Simulation summary

[HSE] In6Bi2SbTe2Se (space group Cm) (remark: doubtful: the cell and its end members may not have kept one structure): enthalpy of mixing ΔH_mix from the C2/m end members In6Sb3Te2Se and In6Bi3Te2Se = -0.458 meV per atom
[HSE] BiIn6Sb2Te2Se (space group No. 12) (remark: doubtful: the cell and its end members may not have kept one structure): enthalpy of mixing ΔH_mix from the C2/m end members In6Sb3Te2Se and In6Bi3Te2Se = -0.605 meV per atom